| crystal | symmetry | method | elastic stiffness constant C11 [GPa] | elastic stiffness constant C12 [GPa] | elastic stiffness constant C13 [GPa] | elastic stiffness constant C22 [GPa] | elastic stiffness constant C23 [GPa] | elastic stiffness constant C33 [GPa] |
|---|---|---|---|---|---|---|---|---|
| orthorhombic ZnAlMoO4 | No. 63 | r2SCAN+U | 293 | 89.0 | 103 | 371 | 180 | 309 |